Computed values

With r2SCAN+U+rVV10, we obtain for cubic CoPa6Cl15 (space group Im-3m) an E_form of -1.8 eV atom⁻¹.
Calculations on tetragonal Ca2Zn3GaGe4 (space group P-4m2) with r2SCAN meta-GGA yield a n(Zn 3d) per atom summed over filled states of 9.9, a zinc 3d band centre (filled states only, Fermi level at zero) of -8.02 eV, a n(Ga 4s) per atom summed over filled states of 1.2, a gallium 4s band centre (filled states only, Fermi level at zero) of -7.09 eV, a n(Ga 4p) per atom summed over filled states of 2.2 and a gallium 4p band centre (filled states only, Fermi level at zero) of -4.98 eV.